harmonic transition-state theory on r2SCAN+rVV10//rev-vdW-DF2 predicts that the surface step Ir(CH₂CHCHCH₂)* + O* → Ir* + CH₂CHCH(CH₂)O* on the Ir(100) surface (remark: the same calculation in rev-vdW-DF2 missed its lab check on barriers; the saddle is only one stage's, and another may be higher; DFT didn't follow the whole path) has a log10 of the forward rate constant in s⁻¹ (200 °C, per site at unit coverages) of -6.9, a log10 of the forward rate constant in s⁻¹ (300 °C, per site at unit coverages) of -3.6, a log10 of the forward rate constant in s⁻¹ (400 °C, per site at unit coverages) of -1.2 and a log10 of the backward rate constant in s⁻¹ (300 °C, per site at unit coverages) of 2.6.
harmonic transition-state theory on optB88-vdW//rev-vdW-DF2 gives the reaction HfNF₃* + H* → HfNF₂* + HF* on the Hf/N-terminated HfN(100) surface (remark: the same calculation in rev-vdW-DF2 missed its lab check on barriers; a much lower path may exist; the saddle is mainly another motion than the bond's breaking; a reactant or product has no intact minimum) a log10 of the forward rate constant in s⁻¹ (200 °C, per site at unit coverages) of -23.6, a log10 of the forward rate constant in s⁻¹ (300 °C, per site at unit coverages) of -16.9 and a log10 of the forward rate constant in s⁻¹ (400 °C, per site at unit coverages) of -12.2.
harmonic transition-state theory on RPBE//rev-vdW-DF2 gives Mo((CH₃)₃CN)2Cl₂* → Mo((CH₃)₃CN)Cl₂* + (CH₃)₃CN* on Mo(110) with 24.0 B nm⁻² preadsorbed (1.75 nm² cell) (remark: an adsorbed state may be short-lived; the barrier may be far too high, as the path may not begin at the reactant's lowest pose; the search may have missed a lower arrangement of the layer; may be too fast, as any rise to the separated fragments isn't counted) a log10 of the forward rate constant in s⁻¹ (200 °C) of 5.6, a log10 of the forward rate constant in s⁻¹ (300 °C) of 7.5 and a log10 of the forward rate constant in s⁻¹ (400 °C) of 8.8.
harmonic transition-state theory on rev-vdW-DF2 predicts that COOH* → CO₂* + H* on Al/Cu-terminated θ-CuAl₂(101) (remark: this method missed its lab check on barriers) has a log10 of the forward rate constant in s⁻¹ (200 °C) of 5.5, a log10 of the forward rate constant in s⁻¹ (300 °C) of 6.8, a log10 of the forward rate constant in s⁻¹ (400 °C) of 7.8 and a log10 of the backward rate constant in s⁻¹ (300 °C, per site at unit coverages) of 3.2.
harmonic transition-state theory on optB88-vdW//rev-vdW-DF2 gives the reaction Ru(cyclo[C(CH(CH3)2)CHCHC(CH2)CHCH])(chd)* → Ru(chd)* + cyclo[C(CH(CH3)2)CHCHC(CH2)CHCH]* on Ru(0001) (chd: 1,3-cyclohexadiene) (remark: the same calculation in rev-vdW-DF2 missed its lab check on barriers; an adsorbate's ring lies on the surface, and has nearly left its metal) a log10 of the forward rate constant in s⁻¹ (200 °C) of 5.6, a log10 of the forward rate constant in s⁻¹ (300 °C) of 6.9 and a log10 of the forward rate constant in s⁻¹ (400 °C) of 7.8.
harmonic transition-state theory on optB88-vdW//rev-vdW-DF2 gives the step MoO(OH)Cl₂* + H* → MoOCl₂* + H₂O* on tetragonal MoSi₂(110) terminated by Mo/Si (remark: the same calculation in rev-vdW-DF2 missed its lab check on barriers; the saddle is only one stage's, and another may be higher; DFT didn't follow the whole path) a log10 of the forward rate constant in s⁻¹ (200 °C, per site at unit coverages) of -2.8, a log10 of the forward rate constant in s⁻¹ (300 °C, per site at unit coverages) of -0.1, a log10 of the forward rate constant in s⁻¹ (400 °C, per site at unit coverages) of 1.8 and a log10 of the backward rate constant in s⁻¹ (300 °C, per site at unit coverages) of 4.6.
harmonic transition-state theory on r2SCAN+rVV10//rev-vdW-DF2 gives the elementary step Co(CO)₂(NO)* → Co(CO)(NO)* + CO* on CoSi₂(110) with mixed Co/Si termination (remark: the same calculation in rev-vdW-DF2 missed its lab check on barriers; the saddle has no imaginary mode on a rigid slab) a log10 of the forward rate constant in s⁻¹ (200 °C) of 12.1, a log10 of the forward rate constant in s⁻¹ (300 °C) of 12.1, a log10 of the forward rate constant in s⁻¹ (400 °C) of 12.1 and a log10 of the backward rate constant in s⁻¹ (300 °C, per site at unit coverages) of 7.2.
harmonic transition-state theory on RPBE//rev-vdW-DF2 gives the reaction Rh(acac)(cod)* → Rh(cod)* + acac* on Rh(100) (acac: acetylacetonate, cod: 1,5-cyclooctadiene) a log10 of the forward rate constant in s⁻¹ (200 °C) of 13.0, a log10 of the forward rate constant in s⁻¹ (300 °C) of 13.1, a log10 of the forward rate constant in s⁻¹ (400 °C) of 13.1, a log10 of the backward rate constant in s⁻¹ (300 °C, per site at unit coverages) of 4.8 and a log10 of the reaction probability per collision from the gas (300 °C) of -6.4.
harmonic transition-state theory on r2SCAN+rVV10//rev-vdW-DF2 predicts that the reaction Si2Cl6* → SiCl2SiCl3* + Cl* on Si-terminated NiSi2(111) precovered with 5.2 CH2CHCH2 per nm² (1.15 nm² cell) (remark: the same calculation in rev-vdW-DF2 missed its lab check on clean surfaces' barriers; the surface itself rearranges; the layer has a lower arrangement that the search missed; the search may have missed a lower arrangement of the layer; the barrier may be too low, as DFT didn't follow the whole path; may be too fast, as any rise to the separated fragments isn't counted) has a log10 of the forward rate constant in s⁻¹ (200 °C) of -12.7, a log10 of the forward rate constant in s⁻¹ (300 °C) of -8.3 and a log10 of the forward rate constant in s⁻¹ (400 °C) of -5.1.
harmonic transition-state theory on rev-vdW-DF2 predicts that the reaction Al(CH3)3I* → Al(CH3)2I* + CH3* on Al/Cu-terminated η2-CuAl(001) (axes b < c < a) (remark: this method missed its lab check on barriers) has a log10 of the forward rate constant in s⁻¹ (200 °C) of 9.6, a log10 of the forward rate constant in s⁻¹ (300 °C) of 10.2, a log10 of the forward rate constant in s⁻¹ (400 °C) of 10.7 and a log10 of the backward rate constant in s⁻¹ (300 °C, per site at unit coverages) of 3.5.
harmonic transition-state theory on optB88-vdW//rev-vdW-DF2 gives the reaction CH2CHC* → CHCHC* + H* on Si/Ti-terminated Ti5Si3(0001) (remark: the same calculation in rev-vdW-DF2 missed its lab check on barriers; the program warned about an electronic state) a log10 of the forward rate constant in s⁻¹ (200 °C) of 5.2, a log10 of the forward rate constant in s⁻¹ (300 °C) of 6.6, a log10 of the forward rate constant in s⁻¹ (400 °C) of 7.5 and a log10 of the backward rate constant in s⁻¹ (300 °C, per site at unit coverages) of -5.2.
harmonic transition-state theory on RPBE//rev-vdW-DF2 predicts that the dissociation of adsorbed RuH(PF₃)₄ into adsorbed Ru(PF₃)₄ and H on the Al/Ru-terminated RuAl(110) surface (remark: the barrier may be too low, as DFT didn't follow the whole path) has a log10 of the forward rate constant in s⁻¹ (200 °C) of 10.6, a log10 of the forward rate constant in s⁻¹ (300 °C) of 11.0, a log10 of the forward rate constant in s⁻¹ (400 °C) of 11.3 and a log10 of the backward rate constant in s⁻¹ (300 °C, per site at unit coverages) of 6.8.